1. InGaZnO₄ in the amorphous state, O atom (of a hydroxyl; neighbours Ga at 1.89 Å (which has 4 O), Zn at 2.03 Å (4 O); H at 0.984 Å; 0.98 Å from the defect) at interstitial H (charge +1; as a hydroxyl; nearest metals Ga at 2.3 Å, Ga at 2.4 Å, Zn at 2.6 Å, Zn at 2.6 Å and Ga at 2.9 Å): r2SCAN ΔSCF (remark: a learned potential made the glass; without the cell's charged background, about 0.2 eV higher per unit of positive charge) core-level O 1s binding-energy shift (relative to its element's mean in the defect-free film) 1.46 eV